First-principles data

Ag2SrGeS4 (#31), +3% biaxial strain in the (100) plane; DFT (r2SCAN); volume 24.8 Å³/atom
CaSrO4 (#5); AM05; electron band mass 1.23 mₑ
Fe5Sc (#191), +3% shear strain between [1-100] and [11-20]; DFT (r2SCAN); avg. NN distance rNN 2.500 Å; shortest Fe–neighbor distance in the first coordination shell 2.434 Å; d_max from Fe to its first coordination shell 2.498 Å
AmRbO2F2 (#166), +2.25% biaxial strain in the (11-20) plane; HSE12s; magnetization M 0.67 Bohr magnetons per atom
In2NaAgS4 (#121); DFT (LDA); electron band mass 0.16 mₑ
PtNi4Ti (#216), at 10 GPa; MGGAC; electronic DOS in a window of about ±0.2 eV centered on the Fermi energy 0.824 states/eV per atom
K2TeAt6 (I4/m); DFT (LDA); electron band mass 0.48 mₑ
Al4CuNb5 (#123), +1.6% biaxial strain in the (110) plane; DFT (LDA); electronic DOS in a window of about ±0.2 eV centered on the Fermi energy 0.586 states/eV per atom